{"compound": "gaseous InClBr", "system": "name: bromochloroindium", "method": "G0W0@ωB97X-D3(BJ)//ωB97X-D3(BJ)", "remark": "not checked against measurements", "BE of occupied level 1 (levels counted from the highest, degeneracies grouped) [eV]": 9.0, "BE of occupied level 2 (levels counted from the highest, degeneracies grouped) [eV]": 10.9, "BE of occupied level 3 (levels counted from the highest, degeneracies grouped) [eV]": 11.6, "BE of occupied level 4 (levels counted from the highest, degeneracies grouped) [eV]": 11.8, "BE of occupied level 5 (levels counted from the highest, degeneracies grouped) [eV]": 12.4, "BE of occupied level 6 (levels counted from the highest, degeneracies grouped) [eV]": 13.9}
{"compound": "gaseous Pd(allyl)2", "system": "name: bis(allyl)palladium", "method": "G0W0@ωB97X-D3(BJ)//ωB97X-D3(BJ)", "remark": "not checked against measurements", "BE of occupied level 1 (levels counted from the highest, degeneracies grouped) [eV]": 7.7, "BE of occupied level 2 (levels counted from the highest, degeneracies grouped) [eV]": 8.6, "BE of occupied level 3 (levels counted from the highest, degeneracies grouped) [eV]": 9.1, "BE of occupied level 4 (levels counted from the highest, degeneracies grouped) [eV]": 9.4, "BE of occupied level 5 (levels counted from the highest, degeneracies grouped) [eV]": 9.7, "BE of occupied level 6 (levels counted from the highest, degeneracies grouped) [eV]": 10.7}
{"compound": "gaseous RuMe(CO)2", "system": "name: dicarbonyl(methyl)ruthenium", "method": "G0W0@ωB97X-D3(BJ)//ωB97X-D3(BJ)", "remark": "not checked against measurements", "BE of occupied level 1 (levels counted from the highest, degeneracies grouped) [eV]": 8.6, "BE of occupied level 2 (levels counted from the highest, degeneracies grouped) [eV]": 8.9, "BE of occupied level 3 (levels counted from the highest, degeneracies grouped) [eV]": 9.2, "BE of occupied level 4 (levels counted from the highest, degeneracies grouped) [eV]": 9.4, "BE of occupied level 5 (levels counted from the highest, degeneracies grouped) [eV]": 9.5, "BE of occupied level 6 (levels counted from the highest, degeneracies grouped) [eV]": 9.7}
{"compound": "gaseous SbH2(SiH3)", "system": "name: dihydrido(silyl)antimony", "method": "G0W0@ωB97X-D3(BJ)//ωB97X-D3(BJ)", "BE of occupied level 1 (levels counted from the highest, degeneracies grouped) [eV]": 9.3}
{"compound": "gaseous YCl2(SH)", "system": "name: dichloro(sulfanyl)yttrium", "method": "G0W0@ωB97X-D3(BJ)//ωB97X-D3(BJ)", "remark": "not checked against measurements", "BE of occupied level 1 (levels counted from the highest, degeneracies grouped) [eV]": 10.1, "BE of occupied level 2 (levels counted from the highest, degeneracies grouped) [eV]": 10.6, "BE of occupied level 3 (levels counted from the highest, degeneracies grouped) [eV]": 11.8, "BE of occupied level 4 (levels counted from the highest, degeneracies grouped) [eV]": 12.1, "BE of occupied level 5 (levels counted from the highest, degeneracies grouped) [eV]": 12.4, "BE of occupied level 6 (levels counted from the highest, degeneracies grouped) [eV]": 12.9}
{"compound": "gaseous Ir(Me-amd)2", "system": "name: bis(N,N'-dimethylacetamidinato)iridium", "method": "G0W0@ωB97X-D3(BJ)//ωB97X-D3(BJ)", "remark": "not checked against measurements", "BE of occupied level 1 (levels counted from the highest, degeneracies grouped) [eV]": 6.0, "BE of occupied level 2 (levels counted from the highest, degeneracies grouped) [eV]": 6.2, "BE of occupied level 3 (levels counted from the highest, degeneracies grouped) [eV]": 6.3, "BE of occupied level 4 (levels counted from the highest, degeneracies grouped) [eV]": 6.4, "BE of occupied level 5 (levels counted from the highest, degeneracies grouped) [eV]": 6.8, "BE of occupied level 6 (levels counted from the highest, degeneracies grouped) [eV]": 7.1}
{"compound": "gaseous [InI3]2", "system": "name: indium triiodide dimer", "method": "G0W0@ωB97X-D3(BJ)//ωB97X-D3(BJ)", "BE of occupied level 1 (levels counted from the highest, degeneracies grouped) [eV]": 9.5}
{"compound": "gaseous SeMe(SiH3)", "system": "name: methyl(silyl)selenium", "method": "G0W0@ωB97X-D3(BJ)//ωB97X-D3(BJ)", "BE of occupied level 1 (levels counted from the highest, degeneracies grouped) [eV]": 8.8, "BE of occupied level 2 (levels counted from the highest, degeneracies grouped) [eV]": 10.8, "BE of occupied level 3 (levels counted from the highest, degeneracies grouped) [eV]": 12.0, "BE of occupied level 4 (levels counted from the highest, degeneracies grouped) [eV]": 12.8, "BE of occupied level 5 (levels counted from the highest, degeneracies grouped) [eV]": 13.1, "BE of occupied level 6 (levels counted from the highest, degeneracies grouped) [eV]": 15.1}
{"compound": "gaseous MoO2(NH2)(iPr-amd)", "system": "name: amido(N,N'-diisopropylacetamidinato)dioxomolybdenum", "method": "G0W0@ωB97X-D3(BJ)//ωB97X-D3(BJ)", "remark": "not checked against measurements", "BE of occupied level 1 (levels counted from the highest, degeneracies grouped) [eV]": 8.2, "BE of occupied level 2 (levels counted from the highest, degeneracies grouped) [eV]": 9.1, "BE of occupied level 3 (levels counted from the highest, degeneracies grouped) [eV]": 10.3, "BE of occupied level 4 (levels counted from the highest, degeneracies grouped) [eV]": 10.5, "BE of occupied level 5 (levels counted from the highest, degeneracies grouped) [eV]": 10.7, "BE of occupied level 6 (levels counted from the highest, degeneracies grouped) [eV]": 11.4}
{"compound": "gaseous Hf(SH)4", "system": "name: tetrakis(sulfanyl)hafnium", "method": "G0W0@ωB97X-D3(BJ)//ωB97X-D3(BJ)", "remark": "not checked against measurements", "BE of occupied level 1 (levels counted from the highest, degeneracies grouped) [eV]": 10.1, "BE of occupied level 2 (levels counted from the highest, degeneracies grouped) [eV]": 10.4, "BE of occupied level 3 (levels counted from the highest, degeneracies grouped) [eV]": 10.8, "BE of occupied level 4 (levels counted from the highest, degeneracies grouped) [eV]": 11.1, "BE of occupied level 5 (levels counted from the highest, degeneracies grouped) [eV]": 12.1, "BE of occupied level 6 (levels counted from the highest, degeneracies grouped) [eV]": 14.3}
{"compound": "gaseous SnH2(NH2)2", "system": "name: diamidodihydridotin", "method": "G0W0@ωB97X-D3(BJ)//ωB97X-D3(BJ)", "BE of occupied level 1 (levels counted from the highest, degeneracies grouped) [eV]": 9.3}
{"compound": "gaseous SeF5", "system": "name: selenium pentafluoride", "method": "G0W0@ωB97X-D3(BJ)//ωB97X-D3(BJ)", "remark": "not checked against measurements", "BE of occupied level 1 (levels counted from the highest, degeneracies grouped) [eV]": 12.4, "BE of occupied level 2 (levels counted from the highest, degeneracies grouped) [eV]": 15.4, "BE of occupied level 3 (levels counted from the highest, degeneracies grouped) [eV]": 15.9, "BE of occupied level 4 (levels counted from the highest, degeneracies grouped) [eV]": 16.2, "BE of occupied level 5 (levels counted from the highest, degeneracies grouped) [eV]": 16.7, "BE of occupied level 6 (levels counted from the highest, degeneracies grouped) [eV]": 17.2}
{"compound": "gaseous InCl(OtBu)", "system": "name: (tert-butoxo)chloroindium", "method": "G0W0@ωB97X-D3(BJ)//ωB97X-D3(BJ)", "remark": "not checked against measurements", "BE of occupied level 1 (levels counted from the highest, degeneracies grouped) [eV]": 8.5, "BE of occupied level 2 (levels counted from the highest, degeneracies grouped) [eV]": 10.0, "BE of occupied level 3 (levels counted from the highest, degeneracies grouped) [eV]": 10.1, "BE of occupied level 4 (levels counted from the highest, degeneracies grouped) [eV]": 10.9, "BE of occupied level 5 (levels counted from the highest, degeneracies grouped) [eV]": 11.2, "BE of occupied level 6 (levels counted from the highest, degeneracies grouped) [eV]": 12.3}
{"compound": "gaseous Cu(NH2)(acac)", "system": "name: (acetylacetonato)(amido)copper", "method": "G0W0@ωB97X-D3(BJ)//ωB97X-D3(BJ)", "remark": "not checked against measurements", "BE of occupied level 1 (levels counted from the highest, degeneracies grouped) [eV]": 8.7, "BE of occupied level 2 (levels counted from the highest, degeneracies grouped) [eV]": 8.8, "BE of occupied level 3 (levels counted from the highest, degeneracies grouped) [eV]": 8.8, "BE of occupied level 4 (levels counted from the highest, degeneracies grouped) [eV]": 10.0, "BE of occupied level 5 (levels counted from the highest, degeneracies grouped) [eV]": 10.0, "BE of occupied level 6 (levels counted from the highest, degeneracies grouped) [eV]": 10.3}
{"compound": "gaseous P(OMe)2", "system": "name: dimethoxophosphorus", "method": "G0W0@ωB97X-D3(BJ)//ωB97X-D3(BJ)", "remark": "not checked against measurements", "BE of occupied level 1 (levels counted from the highest, degeneracies grouped) [eV]": 7.7, "BE of occupied level 2 (levels counted from the highest, degeneracies grouped) [eV]": 10.4, "BE of occupied level 3 (levels counted from the highest, degeneracies grouped) [eV]": 10.9, "BE of occupied level 4 (levels counted from the highest, degeneracies grouped) [eV]": 11.3, "BE of occupied level 5 (levels counted from the highest, degeneracies grouped) [eV]": 12.5, "BE of occupied level 6 (levels counted from the highest, degeneracies grouped) [eV]": 12.5}
{"compound": "gaseous Ta(SH)", "system": "name: (sulfanyl)tantalum", "method": "G0W0@ωB97X-D3(BJ)//ωB97X-D3(BJ)", "remark": "not checked against measurements; a ground state's spin is unsure", "BE of occupied level 1 (levels counted from the highest, degeneracies grouped) [eV]": 6.9, "BE of occupied level 2 (levels counted from the highest, degeneracies grouped) [eV]": 7.6, "BE of occupied level 3 (levels counted from the highest, degeneracies grouped) [eV]": 7.6, "BE of occupied level 4 (levels counted from the highest, degeneracies grouped) [eV]": 7.7, "BE of occupied level 5 (levels counted from the highest, degeneracies grouped) [eV]": 10.2, "BE of occupied level 6 (levels counted from the highest, degeneracies grouped) [eV]": 11.3}
{"compound": "gaseous P(vinyl)3", "system": "name: trivinylphosphine", "method": "G0W0@ωB97X-D3(BJ)//ωB97X-D3(BJ)", "BE of occupied level 1 (levels counted from the highest, degeneracies grouped) [eV]": 8.4, "BE of occupied level 2 (levels counted from the highest, degeneracies grouped) [eV]": 9.9, "BE of occupied level 3 (levels counted from the highest, degeneracies grouped) [eV]": 10.5, "BE of occupied level 4 (levels counted from the highest, degeneracies grouped) [eV]": 11.3, "BE of occupied level 5 (levels counted from the highest, degeneracies grouped) [eV]": 11.7, "BE of occupied level 6 (levels counted from the highest, degeneracies grouped) [eV]": 12.1}
{"compound": "gaseous BH(OMe)", "system": "name: hydrido(methoxo)boron", "method": "G0W0@ωB97X-D3(BJ)//ωB97X-D3(BJ)", "remark": "not checked against measurements", "BE of occupied level 1 (levels counted from the highest, degeneracies grouped) [eV]": 8.1, "BE of occupied level 2 (levels counted from the highest, degeneracies grouped) [eV]": 12.6, "BE of occupied level 3 (levels counted from the highest, degeneracies grouped) [eV]": 13.1, "BE of occupied level 4 (levels counted from the highest, degeneracies grouped) [eV]": 13.4, "BE of occupied level 5 (levels counted from the highest, degeneracies grouped) [eV]": 14.1, "BE of occupied level 6 (levels counted from the highest, degeneracies grouped) [eV]": 14.7}
{"compound": "gaseous ScCl3(NH3)", "system": "name: amminetrichloroscandium", "method": "G0W0@ωB97X-D3(BJ)//ωB97X-D3(BJ)", "remark": "not checked against measurements", "BE of occupied level 1 (levels counted from the highest, degeneracies grouped) [eV]": 11.2, "BE of occupied level 2 (levels counted from the highest, degeneracies grouped) [eV]": 11.7, "BE of occupied level 3 (levels counted from the highest, degeneracies grouped) [eV]": 12.2, "BE of occupied level 4 (levels counted from the highest, degeneracies grouped) [eV]": 12.7, "BE of occupied level 5 (levels counted from the highest, degeneracies grouped) [eV]": 14.6, "BE of occupied level 6 (levels counted from the highest, degeneracies grouped) [eV]": 19.2}
{"compound": "gaseous PdCl2(cod)", "system": "name: dichloro(1,5-cyclooctadiene)palladium", "method": "G0W0@ωB97X-D3(BJ)//ωB97X-D3(BJ)", "remark": "not checked against measurements", "BE of occupied level 1 (levels counted from the highest, degeneracies grouped) [eV]": 9.3, "BE of occupied level 2 (levels counted from the highest, degeneracies grouped) [eV]": 9.3, "BE of occupied level 3 (levels counted from the highest, degeneracies grouped) [eV]": 9.7, "BE of occupied level 4 (levels counted from the highest, degeneracies grouped) [eV]": 10.0, "BE of occupied level 5 (levels counted from the highest, degeneracies grouped) [eV]": 10.5, "BE of occupied level 6 (levels counted from the highest, degeneracies grouped) [eV]": 10.7}
{"compound": "gaseous Ga(allyl)3", "system": "name: tris(allyl)gallium", "method": "G0W0@ωB97X-D3(BJ)//ωB97X-D3(BJ)", "BE of occupied level 1 (levels counted from the highest, degeneracies grouped) [eV]": 8.5}
{"compound": "gaseous CrBr3", "system": "name: chromium tribromide", "method": "G0W0@ωB97X-D3(BJ)//ωB97X-D3(BJ)", "remark": "not checked against measurements", "BE of occupied level 1 (levels counted from the highest, degeneracies grouped) [eV]": 10.2, "BE of occupied level 2 (levels counted from the highest, degeneracies grouped) [eV]": 10.7, "BE of occupied level 3 (levels counted from the highest, degeneracies grouped) [eV]": 11.1, "BE of occupied level 4 (levels counted from the highest, degeneracies grouped) [eV]": 11.3, "BE of occupied level 5 (levels counted from the highest, degeneracies grouped) [eV]": 11.6, "BE of occupied level 6 (levels counted from the highest, degeneracies grouped) [eV]": 11.6}
{"compound": "gaseous LaCl3(SMe2)", "system": "name: trichloro(dimethyl sulfide)lanthanum", "method": "G0W0@ωB97X-D3(BJ)//ωB97X-D3(BJ)", "remark": "not checked against measurements", "BE of occupied level 1 (levels counted from the highest, degeneracies grouped) [eV]": 10.7, "BE of occupied level 2 (levels counted from the highest, degeneracies grouped) [eV]": 11.0, "BE of occupied level 3 (levels counted from the highest, degeneracies grouped) [eV]": 11.3, "BE of occupied level 4 (levels counted from the highest, degeneracies grouped) [eV]": 11.7, "BE of occupied level 5 (levels counted from the highest, degeneracies grouped) [eV]": 11.9, "BE of occupied level 6 (levels counted from the highest, degeneracies grouped) [eV]": 12.8}
{"compound": "gaseous Fe(CO)4(PF3)", "system": "name: tetracarbonyl(trifluorophosphine)iron", "method": "G0W0@ωB97X-D3(BJ)//ωB97X-D3(BJ)", "remark": "not checked against measurements", "BE of occupied level 1 (levels counted from the highest, degeneracies grouped) [eV]": 8.4, "BE of occupied level 2 (levels counted from the highest, degeneracies grouped) [eV]": 8.6, "BE of occupied level 3 (levels counted from the highest, degeneracies grouped) [eV]": 9.9, "BE of occupied level 4 (levels counted from the highest, degeneracies grouped) [eV]": 13.1, "BE of occupied level 5 (levels counted from the highest, degeneracies grouped) [eV]": 14.8, "BE of occupied level 6 (levels counted from the highest, degeneracies grouped) [eV]": 15.0}
{"compound": "gaseous Mo(NtBu)2Br", "system": "name: bromobis(tert-butylimido)molybdenum", "method": "G0W0@ωB97X-D3(BJ)//ωB97X-D3(BJ)", "remark": "not checked against measurements", "BE of occupied level 1 (levels counted from the highest, degeneracies grouped) [eV]": 8.0, "BE of occupied level 2 (levels counted from the highest, degeneracies grouped) [eV]": 8.9, "BE of occupied level 3 (levels counted from the highest, degeneracies grouped) [eV]": 9.6, "BE of occupied level 4 (levels counted from the highest, degeneracies grouped) [eV]": 9.8, "BE of occupied level 5 (levels counted from the highest, degeneracies grouped) [eV]": 10.2, "BE of occupied level 6 (levels counted from the highest, degeneracies grouped) [eV]": 10.6}
{"compound": "gaseous HfF4(OMe2)", "system": "name: (dimethyl ether)tetrafluorohafnium", "method": "G0W0@ωB97X-D3(BJ)//ωB97X-D3(BJ)", "remark": "not checked against measurements", "BE of occupied level 1 (levels counted from the highest, degeneracies grouped) [eV]": 12.2, "BE of occupied level 2 (levels counted from the highest, degeneracies grouped) [eV]": 14.0, "BE of occupied level 3 (levels counted from the highest, degeneracies grouped) [eV]": 14.1, "BE of occupied level 4 (levels counted from the highest, degeneracies grouped) [eV]": 14.5, "BE of occupied level 5 (levels counted from the highest, degeneracies grouped) [eV]": 14.8, "BE of occupied level 6 (levels counted from the highest, degeneracies grouped) [eV]": 15.3}
{"compound": "gaseous InMe3(OH2)", "system": "name: aquatrimethylindium", "method": "G0W0@ωB97X-D3(BJ)//ωB97X-D3(BJ)", "BE of occupied level 1 (levels counted from the highest, degeneracies grouped) [eV]": 8.9}
{"compound": "gaseous TaFCl2", "system": "name: dichlorofluorotantalum", "method": "G0W0@ωB97X-D3(BJ)//ωB97X-D3(BJ)", "remark": "not checked against measurements; a ground state's spin is unsure; spin-contaminated", "BE of occupied level 1 (levels counted from the highest, degeneracies grouped) [eV]": 7.7, "BE of occupied level 2 (levels counted from the highest, degeneracies grouped) [eV]": 12.7, "BE of occupied level 3 (levels counted from the highest, degeneracies grouped) [eV]": 13.1, "BE of occupied level 4 (levels counted from the highest, degeneracies grouped) [eV]": 13.7, "BE of occupied level 5 (levels counted from the highest, degeneracies grouped) [eV]": 14.5, "BE of occupied level 6 (levels counted from the highest, degeneracies grouped) [eV]": 16.2}
{"compound": "gaseous MgHEt", "system": "name: ethylhydridomagnesium", "method": "G0W0@ωB97X-D3(BJ)//ωB97X-D3(BJ)", "BE of occupied level 1 (levels counted from the highest, degeneracies grouped) [eV]": 8.8}
{"compound": "gaseous AgCl(CO)", "system": "name: carbonylchlorosilver", "method": "G0W0@ωB97X-D3(BJ)//ωB97X-D3(BJ)", "remark": "not checked against measurements", "BE of occupied level 1 (levels counted from the highest, degeneracies grouped) [eV]": 10.0, "BE of occupied level 2 (levels counted from the highest, degeneracies grouped) [eV]": 10.5, "BE of occupied level 3 (levels counted from the highest, degeneracies grouped) [eV]": 12.8, "BE of occupied level 4 (levels counted from the highest, degeneracies grouped) [eV]": 13.3, "BE of occupied level 5 (levels counted from the highest, degeneracies grouped) [eV]": 13.6, "BE of occupied level 6 (levels counted from the highest, degeneracies grouped) [eV]": 17.9}
{"compound": "gaseous CuCl(PH3)", "system": "name: chloro(phosphine)copper", "method": "G0W0@ωB97X-D3(BJ)//ωB97X-D3(BJ)", "remark": "not checked against measurements", "BE of occupied level 1 (levels counted from the highest, degeneracies grouped) [eV]": 9.4, "BE of occupied level 2 (levels counted from the highest, degeneracies grouped) [eV]": 9.6, "BE of occupied level 3 (levels counted from the highest, degeneracies grouped) [eV]": 10.5, "BE of occupied level 4 (levels counted from the highest, degeneracies grouped) [eV]": 11.0, "BE of occupied level 5 (levels counted from the highest, degeneracies grouped) [eV]": 11.2, "BE of occupied level 6 (levels counted from the highest, degeneracies grouped) [eV]": 13.7}
{"compound": "gaseous SOF", "system": "name: fluorooxosulfur", "method": "G0W0@ωB97X-D3(BJ)//ωB97X-D3(BJ)", "remark": "not checked against measurements", "BE of occupied level 1 (levels counted from the highest, degeneracies grouped) [eV]": 10.1, "BE of occupied level 2 (levels counted from the highest, degeneracies grouped) [eV]": 13.1, "BE of occupied level 3 (levels counted from the highest, degeneracies grouped) [eV]": 13.5, "BE of occupied level 4 (levels counted from the highest, degeneracies grouped) [eV]": 14.0, "BE of occupied level 5 (levels counted from the highest, degeneracies grouped) [eV]": 14.7, "BE of occupied level 6 (levels counted from the highest, degeneracies grouped) [eV]": 15.1}